Compound & Functional & R_Al–Cl (reacting bond in reactant 1) [Å] & Mayer's bond order for the reacting aluminum-chlorine bond in the first-listed reactant & Atomic charge of Al in the first reactant from Hirshfeld population analysis [e] & Length of the hydrogen–oxygen bond that reacts in the second reactant [Å] & Mayer bond order (MBO) of the reactive H–O bond in the second reactant \\
\hline
protolytic ligand substitution of AlCl3(g) with CH3C(O)OH(g) that produces Al(CH3C(O)O)Cl2(g) and releases HCl(g) & ωB97X-D3(BJ) & 2.07 & 1.27 & 0.54 & 0.97 & 0.95 \\